Relaxed structures from a DFT study of N on O's site at the threading edge (a-type) dislocation in ZnO (P63mc)

They can include metastable forms and reference structures, such as a clean host or a free molecule. Learned potentials proposed many of the starting structures, and made any amorphous part.

The defect in the dipole's cell (NO339Zn340, net moment 1 μB), relaxed in r2SCAN:
680
Lattice="27.3351 0 0 1.646 28.0585 -0.0001 0 0 10.4225" pbc="T T T"
Zn 19.592 0.195 0.005
Zn 22.967 0.189 0.005
Zn 6.284 9.138 0.003
Zn 10.829 17.722 -0.001
Zn 7.688 17.752 0
Zn 6.056 20.534 0
Zn 9.269 20.552 0
Zn 21.218 22.744 0.027
Zn 24.617 22.761 0.028
Zn 17.7 23.006 -0.001
Zn 28.155 23.04 0.001
Zn 22.918 25.494 0.014
Zn 19.532 25.569 0.007
Zn 26.317 25.574 0.007
Zn 2.451 25.787 0.001
Zn 16.09 25.786 0
O 12.016 8.906 1.949
O 6.253 9.187 1.946
O 9.185 9.274 1.931
O 19.803 11.344 1.947
O 22.899 11.284 1.944
O 25.986 11.38 1.947
O 4.622 11.926 1.947
O 10.796 12.016 1.943
O 21.363 14.148 1.924
O 24.418 14.171 1.925
O 18.35 14.361 1.94
O 27.418 14.427 1.94
O 22.889 16.951 1.886
O 19.93 17.177 1.917
O 25.843 17.226 1.92
O 16.946 17.425 1.95
O 21.552 20.056 1.876
O 24.216 20.076 1.879
O 18.662 20.256 1.948
O 27.127 20.3 1.949
O 19.593 0.184 1.995
O 22.966 0.175 1.995
O 16.201 0.294 1.991
O 26.377 0.269 1.991
O 2.499 0.452 1.989
O 12.769 0.491 1.99
O 5.945 0.629 1.993
O 9.347 0.645 1.993
O 17.919 2.944 1.983
O 21.286 2.888 1.984
O 24.66 2.912 1.984
O 0.737 3.021 1.983
O 14.525 3.079 1.983
O 4.192 3.221 1.988
O 11.088 3.292 1.99
O 7.649 3.443 2.003
O 22.963 5.628 1.973
O 16.302 5.748 1.973
O 19.636 5.653 1.973
O 26.308 5.681 1.973
O 2.358 5.821 1.975
O 12.926 5.915 1.974
O 5.812 6.105 1.988
O 9.463 6.219 1.992
O 21.327 8.445 1.959
O 18.156 8.532 1.96
O 24.514 8.459 1.958
O 27.669 8.58 1.959
O 15.038 8.695 1.959
O 3.396 8.799 1.956
O 16.753 11.529 1.952
O 1.673 11.614 1.95
O 13.745 11.741 1.952
O 7.69 12.107 1.95
O 15.348 14.584 1.951
O 3.066 14.707 1.95
O 12.35 14.802 1.953
O 6.127 14.893 1.957
O 9.26 14.922 1.957
O 1.492 17.507 1.951
O 13.923 17.607 1.958
O 4.555 17.683 1.961
O 10.83 17.726 1.963
O 7.687 17.754 1.964
O 2.881 20.444 1.963
O 15.607 20.393 1.96
O 6.059 20.529 1.968
O 9.269 20.547 1.969
O 12.464 20.497 1.966
O 21.163 22.776 2.031
O 24.677 22.794 2.028
O 17.69 22.998 1.988
O 28.165 23.026 1.987
O 4.243 23.189 1.98
O 14.301 23.167 1.98
O 7.608 23.266 1.979
O 10.952 23.258 1.979
O 22.918 25.494 2.008
O 19.53 25.569 2.002
O 26.321 25.572 2.001
O 2.452 25.765 1.99
O 16.09 25.769 1.99
O 5.891 25.927 1.987
O 12.677 25.931 1.987
O 9.288 25.984 1.987
Zn 22.891 18.771 2.488
Zn 20.045 19.02 2.544
Zn 22.916 21.667 2.51
Zn 19.589 2.066 2.605
Zn 22.978 2.057 2.605
Zn 16.191 2.18 2.602
Zn 26.389 2.153 2.603
Zn 2.507 2.337 2.602
Zn 12.76 2.38 2.602
Zn 5.967 2.524 2.603
Zn 9.339 2.54 2.604
Zn 17.947 4.819 2.599
Zn 21.293 4.762 2.6
Zn 24.645 4.787 2.6
Zn 0.693 4.896 2.599
Zn 14.578 4.955 2.596
Zn 4.135 5.094 2.601
Zn 11.143 5.17 2.602
Zn 7.65 5.348 2.606
Zn 19.717 7.518 2.598
Zn 22.924 7.495 2.597
Zn 26.127 7.541 2.598
Zn 16.545 7.604 2.597
Zn 1.94 7.653 2.598
Zn 13.446 7.732 2.595
Zn 4.979 7.836 2.599
Zn 10.451 7.917 2.595
Zn 21.333 10.302 2.591
Zn 24.473 10.315 2.591
Zn 18.218 10.388 2.593
Zn 27.577 10.434 2.593
Zn 15.171 10.551 2.592
Zn 3.265 10.652 2.589
Zn 12.165 10.755 2.586
Zn 6.209 11.023 2.607
Zn 9.222 11.098 2.602
Zn 22.898 13.131 2.577
Zn 19.789 13.191 2.581
Zn 26.002 13.228 2.58
Zn 16.769 13.385 2.585
Zn 1.676 13.469 2.584
Zn 13.767 13.597 2.587
Zn 4.658 13.77 2.598
Zn 7.703 13.943 2.607
Zn 10.768 13.855 2.599
Zn 21.338 15.982 2.56
Zn 24.456 16.005 2.56
Zn 18.351 16.212 2.575
Zn 27.435 16.279 2.577
Zn 15.366 16.441 2.589
Zn 3.084 16.559 2.594
Zn 6.143 16.742 2.604
Zn 12.338 16.652 2.598
Zn 9.251 16.771 2.605
Zn 25.743 19.071 2.552
Zn 17.087 19.281 2.589
Zn 1.382 19.361 2.593
Zn 4.492 19.54 2.599
Zn 14.006 19.464 2.594
Zn 7.668 19.612 2.601
Zn 10.854 19.584 2.6
Zn 19.377 22.019 2.561
Zn 26.468 22.074 2.565
Zn 15.959 22.234 2.582
Zn 2.57 22.29 2.586
Zn 5.942 22.391 2.595
Zn 9.278 22.412 2.597
Zn 12.607 22.358 2.593
Zn 21.21 24.651 2.609
Zn 24.634 24.666 2.608
Zn 17.762 24.868 2.602
Zn 28.099 24.895 2.603
Zn 14.345 25.04 2.6
Zn 4.209 25.063 2.6
Zn 7.603 25.139 2.602
Zn 10.97 25.13 2.602
Zn 22.923 27.381 2.611
Zn 19.518 27.457 2.607
Zn 26.338 27.458 2.607
Zn 2.458 27.647 2.604
Zn 16.085 27.653 2.603
Zn 5.907 27.812 2.603
Zn 12.67 27.815 2.603
Zn 9.296 27.866 2.606
Zn 7.748 8.354 2.774
O 22.898 18.74 4.433
O 10.477 7.911 4.549
O 9.207 11.053 4.549
O 22.901 13.122 4.538
O 19.782 13.18 4.542
O 26.015 13.216 4.543
O 21.335 15.966 4.514
O 24.466 15.989 4.515
O 18.345 16.197 4.541
O 27.444 16.266 4.543
O 20.033 19.002 4.505
O 25.753 19.06 4.513
O 19.59 2.078 4.594
O 22.978 2.071 4.594
O 16.193 2.194 4.592
O 26.389 2.174 4.592
O 2.506 2.36 4.592
O 12.759 2.395 4.594
O 5.961 2.528 4.598
O 9.34 2.541 4.599
O 17.95 4.83 4.581
O 21.294 4.773 4.581
O 24.644 4.801 4.581
O 0.69 4.914 4.582
O 14.582 4.967 4.581
O 4.134 5.111 4.589
O 11.137 5.185 4.591
O 7.638 5.309 4.607
O 19.719 7.52 4.566
O 22.924 7.499 4.566
O 26.126 7.546 4.564
O 16.552 7.603 4.563
O 1.941 7.656 4.561
O 13.458 7.727 4.558
O 4.981 7.837 4.557
O 7.774 8.042 4.613
O 21.332 10.299 4.555
O 24.477 10.312 4.555
O 18.214 10.381 4.557
O 27.585 10.427 4.557
O 15.166 10.54 4.559
O 3.278 10.647 4.556
O 12.161 10.754 4.553
O 6.237 10.965 4.557
O 16.757 13.371 4.553
O 1.693 13.458 4.552
O 13.755 13.587 4.558
O 4.679 13.745 4.559
O 10.755 13.835 4.558
O 7.707 13.918 4.561
O 15.36 16.429 4.56
O 3.095 16.543 4.561
O 12.33 16.639 4.565
O 6.148 16.728 4.567
O 9.248 16.759 4.568
O 1.382 19.348 4.566
O 17.091 19.267 4.564
O 4.491 19.531 4.572
O 14.007 19.454 4.571
O 7.667 19.608 4.575
O 10.853 19.578 4.574
O 22.925 21.675 4.608
O 19.365 22.019 4.593
O 26.483 22.078 4.592
O 15.954 22.237 4.585
O 2.575 22.296 4.586
O 5.942 22.398 4.584
O 9.277 22.418 4.584
O 12.605 22.362 4.584
O 21.212 24.644 4.622
O 24.634 24.666 4.621
O 17.763 24.88 4.6
O 28.099 24.913 4.599
O 4.207 25.081 4.592
O 10.97 25.144 4.59
O 14.346 25.054 4.592
O 7.602 25.154 4.59
O 22.923 27.386 4.609
O 19.519 27.466 4.604
O 26.337 27.473 4.603
O 2.457 27.671 4.596
O 16.086 27.67 4.596
O 5.904 27.829 4.595
O 12.671 27.828 4.595
O 9.295 27.879 4.595
Zn 9.402 6.276 5.146
Zn 22.892 16.944 5.14
Zn 19.592 0.198 5.217
Zn 22.966 0.191 5.216
Zn 16.201 0.311 5.21
Zn 26.376 0.291 5.211
Zn 2.5 0.476 5.208
Zn 12.767 0.511 5.207
Zn 5.945 0.64 5.207
Zn 9.348 0.654 5.207
Zn 21.285 2.903 5.208
Zn 24.66 2.929 5.206
Zn 0.738 3.042 5.202
Zn 17.918 2.959 5.205
Zn 14.522 3.096 5.2
Zn 4.196 3.241 5.199
Zn 11.082 3.316 5.197
Zn 7.651 3.427 5.201
Zn 22.963 5.635 5.197
Zn 19.634 5.658 5.196
Zn 26.311 5.688 5.192
Zn 2.372 5.828 5.18
Zn 16.294 5.751 5.188
Zn 12.904 5.92 5.17
Zn 5.844 6.124 5.161
Zn 21.327 8.442 5.196
Zn 18.158 8.524 5.196
Zn 24.513 8.455 5.196
Zn 27.669 8.571 5.196
Zn 15.046 8.682 5.194
Zn 3.393 8.792 5.196
Zn 12.037 8.901 5.192
Zn 6.284 9.138 5.214
Zn 9.193 9.239 5.201
Zn 19.799 11.334 5.193
Zn 22.9 11.276 5.193
Zn 25.993 11.37 5.194
Zn 16.749 11.517 5.193
Zn 1.68 11.603 5.193
Zn 13.746 11.73 5.194
Zn 4.64 11.902 5.197
Zn 10.79 11.998 5.197
Zn 7.694 12.09 5.208
Zn 21.36 14.136 5.181
Zn 24.426 14.158 5.181
Zn 18.341 14.347 5.184
Zn 27.43 14.415 5.184
Zn 15.339 14.57 5.193
Zn 3.081 14.691 5.196
Zn 12.341 14.79 5.201
Zn 6.135 14.883 5.206
Zn 9.258 14.914 5.208
Zn 19.927 17.164 5.167
Zn 25.847 17.218 5.169
Zn 16.944 17.411 5.193
Zn 1.498 17.494 5.197
Zn 13.919 17.598 5.205
Zn 4.559 17.677 5.209
Zn 10.828 17.723 5.21
Zn 7.688 17.752 5.212
Zn 21.572 19.946 5.195
Zn 24.196 20.002 5.178
Zn 18.676 20.237 5.198
Zn 27.118 20.288 5.202
Zn 2.877 20.447 5.21
Zn 15.613 20.391 5.207
Zn 6.057 20.534 5.212
Zn 12.467 20.499 5.211
Zn 9.269 20.552 5.212
Zn 21.163 22.76 5.225
Zn 24.68 22.787 5.229
Zn 17.698 23.004 5.211
Zn 28.159 23.039 5.213
Zn 4.239 23.206 5.21
Zn 14.306 23.179 5.208
Zn 7.606 23.281 5.21
Zn 10.954 23.27 5.209
Zn 22.918 25.497 5.23
Zn 19.532 25.576 5.22
Zn 26.32 25.584 5.22
Zn 2.45 25.787 5.212
Zn 16.092 25.785 5.211
Zn 5.89 25.946 5.21
Zn 12.678 25.946 5.209
Zn 9.289 25.999 5.21
O 9.185 9.274 7.142
O 21.362 14.143 7.136
O 24.419 14.165 7.137
O 22.889 16.941 7.087
O 19.929 17.176 7.129
O 25.844 17.223 7.131
O 21.557 20.034 7.109
O 24.212 20.053 7.104
O 19.593 0.18 7.207
O 22.966 0.172 7.206
O 16.204 0.29 7.203
O 26.374 0.265 7.203
O 2.498 0.451 7.2
O 12.77 0.49 7.201
O 5.945 0.629 7.204
O 9.347 0.644 7.204
O 17.92 2.943 7.195
O 21.286 2.886 7.196
O 24.66 2.911 7.195
O 0.736 3.019 7.195
O 14.526 3.077 7.195
O 4.192 3.22 7.199
O 11.088 3.292 7.201
O 7.649 3.443 7.214
O 22.963 5.627 7.184
O 16.302 5.747 7.184
O 19.636 5.652 7.184
O 26.307 5.679 7.184
O 2.358 5.82 7.186
O 12.926 5.914 7.185
O 5.812 6.104 7.199
O 9.464 6.218 7.203
O 21.327 8.444 7.17
O 18.156 8.531 7.171
O 24.514 8.457 7.17
O 27.669 8.579 7.17
O 15.038 8.694 7.17
O 3.396 8.799 7.167
O 12.016 8.906 7.16
O 6.253 9.187 7.157
O 19.803 11.341 7.158
O 22.899 11.281 7.156
O 25.986 11.378 7.158
O 16.753 11.529 7.164
O 1.673 11.613 7.162
O 13.745 11.741 7.163
O 4.622 11.926 7.158
O 10.796 12.016 7.154
O 7.69 12.107 7.162
O 18.35 14.36 7.152
O 27.418 14.426 7.152
O 15.348 14.584 7.163
O 3.066 14.708 7.162
O 12.35 14.802 7.164
O 6.127 14.893 7.168
O 9.26 14.923 7.169
O 16.947 17.425 7.161
O 1.492 17.506 7.162
O 13.923 17.608 7.17
O 4.555 17.683 7.172
O 10.83 17.727 7.174
O 7.687 17.754 7.175
O 18.667 20.253 7.158
O 27.123 20.297 7.161
O 2.88 20.444 7.174
O 15.608 20.394 7.172
O 6.059 20.529 7.179
O 9.269 20.547 7.18
O 12.465 20.498 7.178
O 21.181 22.758 7.216
O 24.657 22.776 7.216
O 17.697 22.994 7.197
O 28.158 23.022 7.198
O 4.241 23.188 7.192
O 14.303 23.167 7.191
O 7.607 23.266 7.191
O 10.953 23.258 7.19
O 22.918 25.487 7.223
O 19.536 25.56 7.214
O 26.315 25.562 7.214
O 2.45 25.762 7.201
O 16.092 25.767 7.201
O 5.89 25.927 7.198
O 12.677 25.93 7.198
O 9.288 25.984 7.198
Zn 22.895 18.742 7.728
Zn 22.909 21.605 7.716
Zn 19.589 2.063 7.816
Zn 22.978 2.054 7.816
Zn 16.192 2.177 7.814
Zn 26.388 2.15 7.815
Zn 2.507 2.336 7.813
Zn 12.761 2.379 7.813
Zn 5.967 2.523 7.815
Zn 9.339 2.539 7.815
Zn 17.947 4.818 7.81
Zn 21.293 4.761 7.811
Zn 24.645 4.786 7.811
Zn 0.692 4.895 7.81
Zn 14.579 4.954 7.808
Zn 4.134 5.093 7.812
Zn 11.144 5.169 7.814
Zn 7.651 5.347 7.817
Zn 19.716 7.517 7.809
Zn 22.924 7.494 7.809
Zn 26.127 7.54 7.809
Zn 16.545 7.603 7.809
Zn 1.94 7.652 7.809
Zn 13.446 7.731 7.806
Zn 4.979 7.836 7.811
Zn 10.451 7.917 7.806
Zn 21.333 10.301 7.803
Zn 24.473 10.314 7.803
Zn 18.217 10.387 7.805
Zn 27.577 10.433 7.804
Zn 15.17 10.551 7.804
Zn 3.265 10.651 7.8
Zn 12.165 10.755 7.797
Zn 6.209 11.023 7.818
Zn 9.222 11.098 7.813
Zn 22.898 13.127 7.789
Zn 19.787 13.189 7.792
Zn 26.004 13.225 7.791
Zn 16.768 13.385 7.797
Zn 1.677 13.469 7.795
Zn 13.767 13.597 7.799
Zn 4.659 13.77 7.809
Zn 7.703 13.943 7.818
Zn 10.768 13.855 7.81
Zn 21.338 15.977 7.767
Zn 24.456 15.999 7.768
Zn 18.35 16.211 7.787
Zn 27.436 16.277 7.788
Zn 15.366 16.441 7.8
Zn 3.084 16.559 7.806
Zn 6.143 16.742 7.815
Zn 12.338 16.652 7.809
Zn 9.251 16.771 7.816
Zn 20.039 19.014 7.777
Zn 25.747 19.064 7.776
Zn 17.088 19.281 7.8
Zn 1.382 19.361 7.804
Zn 4.491 19.54 7.81
Zn 14.007 19.464 7.806
Zn 7.668 19.613 7.813
Zn 10.854 19.584 7.811
Zn 19.38 22.014 7.786
Zn 26.462 22.069 7.791
Zn 15.961 22.234 7.795
Zn 2.567 22.289 7.799
Zn 5.941 22.392 7.806
Zn 9.278 22.412 7.808
Zn 12.608 22.358 7.804
Zn 21.213 24.634 7.823
Zn 24.63 24.649 7.824
Zn 17.763 24.865 7.813
Zn 28.098 24.891 7.815
Zn 14.346 25.04 7.811
Zn 4.208 25.062 7.812
Zn 7.602 25.139 7.814
Zn 10.971 25.13 7.813
Zn 22.923 27.375 7.822
Zn 19.52 27.45 7.819
Zn 26.335 27.451 7.82
Zn 2.457 27.645 7.815
Zn 16.086 27.651 7.814
Zn 5.906 27.811 7.814
Zn 12.67 27.814 7.814
Zn 9.296 27.865 7.817
Zn 7.748 8.354 7.986
O 21.338 15.97 9.722
O 24.463 15.991 9.724
O 22.904 18.732 9.672
O 20.054 19.016 9.737
O 25.748 19.065 9.74
O 19.591 2.076 9.805
O 22.978 2.069 9.805
O 16.193 2.193 9.803
O 26.388 2.172 9.803
O 2.506 2.36 9.803
O 12.759 2.396 9.805
O 5.961 2.528 9.81
O 9.34 2.541 9.81
O 17.95 4.829 9.792
O 21.294 4.773 9.792
O 24.644 4.801 9.792
O 0.69 4.914 9.793
O 14.582 4.967 9.793
O 4.134 5.111 9.8
O 11.137 5.185 9.802
O 7.638 5.31 9.818
O 19.719 7.52 9.777
O 22.924 7.499 9.777
O 26.126 7.546 9.776
O 16.552 7.603 9.775
O 1.941 7.656 9.772
O 13.458 7.727 9.77
O 4.981 7.837 9.768
O 10.477 7.912 9.76
O 7.774 8.042 9.824
O 21.332 10.3 9.767
O 24.477 10.312 9.767
O 18.215 10.381 9.769
O 27.585 10.427 9.768
O 15.167 10.541 9.771
O 3.278 10.647 9.768
O 12.162 10.754 9.764
O 6.237 10.965 9.768
O 9.208 11.053 9.76
O 22.901 13.123 9.75
O 19.782 13.182 9.754
O 26.015 13.217 9.754
O 16.759 13.373 9.765
O 1.692 13.458 9.764
O 13.756 13.587 9.769
O 4.679 13.745 9.77
O 10.755 13.836 9.769
O 7.707 13.918 9.772
O 18.352 16.203 9.753
O 27.441 16.268 9.755
O 15.364 16.43 9.772
O 3.094 16.543 9.773
O 12.331 16.639 9.777
O 6.148 16.728 9.779
O 9.249 16.759 9.779
O 1.38 19.35 9.776
O 17.098 19.269 9.774
O 4.49 19.531 9.784
O 14.01 19.455 9.782
O 7.667 19.608 9.786
O 10.854 19.578 9.785
N 22.915 21.674 9.844
O 19.36 22.031 9.808
O 26.483 22.087 9.808
O 15.953 22.238 9.796
O 2.575 22.297 9.797
O 5.942 22.398 9.795
O 9.277 22.418 9.795
O 12.605 22.362 9.795
O 21.208 24.637 9.833
O 24.634 24.653 9.833
O 17.76 24.883 9.81
O 28.101 24.915 9.809
O 4.208 25.081 9.803
O 10.97 25.144 9.801
O 14.345 25.054 9.803
O 7.602 25.154 9.801
O 22.924 27.384 9.819
O 19.52 27.463 9.815
O 26.336 27.467 9.815
O 2.457 27.671 9.807
O 16.085 27.671 9.807
O 5.904 27.829 9.806
O 12.67 27.828 9.806
O 9.295 27.879 9.806
Zn 16.202 0.309 10.42
Zn 26.375 0.288 10.421
Zn 2.5 0.476 10.419
Zn 12.767 0.511 10.418
Zn 5.945 0.64 10.419
Zn 9.348 0.655 10.418
Zn 21.286 2.901 10.419
Zn 24.66 2.929 10.417
Zn 0.737 3.041 10.413
Zn 17.918 2.958 10.416
Zn 14.523 3.095 10.411
Zn 4.195 3.241 10.411
Zn 11.082 3.316 10.408
Zn 7.651 3.427 10.413
Zn 22.962 5.635 10.408
Zn 19.634 5.658 10.407
Zn 26.311 5.688 10.403
Zn 2.371 5.827 10.391
Zn 16.295 5.751 10.399
Zn 12.904 5.92 10.381
Zn 5.844 6.125 10.372
Zn 9.402 6.276 10.358
Zn 21.327 8.442 10.407
Zn 18.158 8.525 10.407
Zn 24.513 8.455 10.407
Zn 27.669 8.571 10.407
Zn 15.046 8.682 10.406
Zn 3.393 8.792 10.407
Zn 12.037 8.901 10.403
Zn 9.193 9.239 10.412
Zn 19.799 11.335 10.405
Zn 22.9 11.277 10.404
Zn 25.993 11.37 10.405
Zn 16.75 11.518 10.404
Zn 1.68 11.604 10.404
Zn 13.746 11.731 10.405
Zn 4.64 11.902 10.408
Zn 10.79 11.998 10.408
Zn 7.694 12.09 10.419
Zn 21.359 14.138 10.392
Zn 24.427 14.159 10.392
Zn 18.342 14.352 10.395
Zn 27.43 14.417 10.396
Zn 15.34 14.571 10.404
Zn 3.081 14.692 10.407
Zn 12.342 14.79 10.412
Zn 6.135 14.883 10.418
Zn 9.258 14.914 10.419
Zn 22.892 16.935 10.368
Zn 19.935 17.173 10.379
Zn 25.844 17.22 10.381
Zn 16.947 17.414 10.405
Zn 1.496 17.495 10.408
Zn 13.92 17.598 10.416
Zn 4.558 17.677 10.42
Zn 21.59 20.019 10.363
Zn 24.199 20.045 10.359
Zn 18.68 20.248 10.409
Zn 27.119 20.299 10.412
Zn 2.876 20.447 10.421
Zn 15.617 20.391 10.418
Zn 12.469 20.499 10.421
Zn 4.238 23.206 10.421
Zn 14.306 23.179 10.419
Zn 7.606 23.28 10.421
Zn 10.954 23.27 10.42
Zn 5.89 25.946 10.421
Zn 12.678 25.946 10.42
Zn 9.289 25.999 10.421
